DFT results

According to PBEsol, CRhV₂(112̄0) surface in R3m, No. 160 (5.7-Å-thick slab) has a vacuum work function of 4.2 eV. According to r2SCAN+SOC, Ge₅Sn in P3̄m1, No. 164 (remark: doubtful) has an electronic DOS in a window of about ±0.4 eV centered on the Fermi energy of 0.106 states/eV per atom. At the HSE06 level, a Ni-for-C substitution in BC₄CuN₄ in P4̄3m, No. 215 (1 of 16 replaced) shows a calculated max. energy gap near EF of 2.603 eV, a calculated energy gap between occupied and unoccupied states of 2.603 eV, a total spin magnetic moment of the cell of 2 μB and a maximum spin magnetic moment on a single atom of 0.824 μB. At the PBEsol level, Co₂GeRuSi₂(110) surface in P4mm, No. 99 (8.1-Å-thick slab) shows a vacuum work function of 4.7 eV. According to r2SCAN, a neutral interstitial N atom in NbRh₅Si in P4/mmm, No. 123 (28-site supercell) has a largest host-atom relaxation distance of 0.133 angstrom. At the r2SCAN level, CaGa₆Ni₃Pd in Amm2, No. 38 shows a calculated electronic band gap of 0.0 eV. According to LC-ωPBE, Ag₂As₂Cu₄S₅Se₃ in Cm, No. 8 (remark: doubtful: it includes the strain energy of another functional's geometry) has a mixing energy relative to AgCu₂AsS₄ and AgCu₂AsSe₄ in the I4̄2m structure of 5.550 meV atom⁻¹. At the PET-OMAD-S (machine-learned potential) level, Mg₅SSe₅Sr in Cm, No. 8 shows a cell volume per atom of 21 Å³ per atom. According to r2SCAN, Sn3Ge5Si6 in P1 has a unit-cell edge length a of 4.057 angstrom, a cell parameter along the b axis of 7.038 angstrom and a cell length c of 12.22 angstrom. According to PET-OMat-S (machine-learned potential), a neutral As-on-Ag antisite in AgAs₄Ca₂Pd₃ in P4̄m2, No. 115 (vs. pure elements, 40 atoms/cell) has a formation energy of 0.8 eV. According to LDA, Si₅Sn₃ in P4̄m2, No. 115 has a calculated energy gap between occupied and unoccupied states of 0.085 eV. According to HSE06, a (010) film of Ba2PtAuAl4 (about 8 Å thick (on the ordered crystal's own axes)) (remark: doubtful: this k-mesh is coarse for a metal) has a vacuum work function of 3.8 eV. According to r2SCAN+D3(BJ), GeNO2 in Pm has a calculated max. energy gap near EF of 4.082 eV and a calculated energy gap between occupied and unoccupied states of 4.082 eV. At the HSE06 level, FS₂SnSr(100) surface in P4/nmm, No. 129 (7.8-Å-thick slab) shows a calculated electronic band gap of 1.7 eV. According to HSE06, the (101) surface of Ti5Rh4Pt in P4/mmm (11.4 Å film) has a vacuum work function of 3.9 eV. According to HSE06, IMgSbSe₂(100) surface in C2/m, No. 12 (19.8-Å-thick slab) has a mean NN distance of 2.673 angstrom, a height difference between the highest and lowest nuclei in the film of 18.41 angstrom and a smallest interatomic separation of 2.511 angstrom. According to r2SCAN, Al₃Y₄Zn(110) surface in P4/mmm, No. 123 (7.5-Å-thick slab) has a surface energy of 1.2 J/m2. At the r2SCAN-L level, Ir₂Ti(100) surface in Cmmm, No. 65 (7.7-Å-thick slab) (remark: doubtful: it includes the strain energy of another functional's geometry) shows a surface energy of 2.9 J/m2. At the LDA level, the neutral Cd vacancy (site 7 of 8) in Cd₈S₆SeTe in R3m, No. 160 (vs. pure elements, 48 atoms/cell) (remark: doubtful: it includes the strain energy of another functional's geometry) shows a formation energy of 3.8 eV. According to vdW-DF2, a sheet of HfSeTe in P3̄m1, No. 164 (N = 2 layers) has an ionization potential (IP) of 5.1 eV. According to SCAN+rVV10, CsS₂Tb in R3̄m, No. 166 has a magnetic moment of 1.5 μB/atom. According to r2SCAN, P₃Sb in R3, No. 146 has an elastic stiffness constant C44 of 34.23 GPa, a polycrystalline Poisson's ratio ν (Hill average) of 0.285, a polycrystalline longitudinal sound velocity of 3.968 km s⁻¹, a polycrystalline transverse sound velocity of 2.175 km s⁻¹ and a θD from elastic constants of 253.4 K. At the rMGGAC level, BeHg₃S₄ in P4̄3m, No. 215 shows an absorption edge at α = 10 μm⁻¹ of 2.830 eV, an optical reflectivity at a wavelength of 589 nm of 21.73 %, a RI at 589 nm of 2.725, an absorption index k at 589 nm of 0.226, a RI at 193 nm of 2.158 and an absorption index k at 193 nm of 1.317. According to CHGNet 0.3.0 (machine-learned potential), Ca₃NbO₈V in Cm, No. 8 has a cell volume per atom of 15 Å³ per atom. At the HSE06 level, N substituting for O (site 3 of 8) in Ti3SeO8 in P1 (1 in 24) shows a calculated max. energy gap near EF of 2.164 eV, a calculated energy gap between occupied and unoccupied states of 2.164 eV, a total spin magnetic moment of the cell of 1 μB and a maximum spin magnetic moment on a single atom of 0.664 μB. At the HSEsol+SOC level, the (010) surface of BaHOBr in Pnma (10.8 Å film) shows a calculated direct band gap of 5.249 eV. At the LDA level, Cl₁₆Ge₃Sn₃ in P1, No. 1 shows a calculated electronic band gap of 1.5 eV. According to HSE06, BaGaPd(110) surface in P2₁3, No. 198 (9.6-Å-thick slab) (remark: doubtful: it includes the strain energy of another functional's geometry) has a surface energy of 0.6 J/m2. At the SG4 level, a neutral Sb vacancy (site 1 of 4) in In5Al2Sb7 in Imm2 (28-atom cell) shows a calculated energy gap between occupied and unoccupied states of 0.000 eV. According to LDA, a sheet of MoS₂Se₂Ta in P2/m, No. 10 (N = 2 layers) has a vacuum work function of 5.8 eV. At the r2SCAN level, a Nb-for-Si substitution in gamma-Ni₂O₄Si (1 of 4 replaced) shows a total spin magnetic moment of the cell of 15 μB and a maximum spin magnetic moment on a single atom of 1.651 μB. According to PBEsol, Zr substituting for U in UReB3 in P63/mmc (1 in 6) has an electronic DOS in a window of about ±0.4 eV centered on the Fermi energy of 0.558 states/eV per atom.